compound, space group, case, method, remark, result
Cd2HgSe2Te, "P3m1, no. 156", -, SCAN0, -, theoretical direct band gap 1.027 eV
CdSnTe4Zn2, "I-4, no. 82", -, r2SCAN, -, electron band mass 0.23 m_e
Br6F3Lu2Y, "C2/m, no. 12", uniaxial strain ∥ [001]: +0.5%, rVV10, -, lowest zone-centre optic mode frequency (negative when imaginary) 39.91 cm^-1
Cs2N2Se, "R-3m, no. 166", -, r2SCAN, without LO-TO splitting, top zone-centre optical mode 2336 cm^-1
Ca2F6Sr, "P-31m, no. 162", +1.6% (0001) biaxial strain, r2SCAN, -, theoretical direct band gap 7.300 eV
PbCl4, I-42m, -, rVV10, -, theoretical direct band gap 1.158 eV
Al2BInN4, "P-42m, no. 111", "uniaxial strain ∥ [001]: +3.6%, transverse dimensions constant", HSE06, -, theoretical bandgap 3.25 eV
As2C2HfW3, "P3m1, no. 156", -, HSEsol+SOC, -, theoretical bandgap 0.00 eV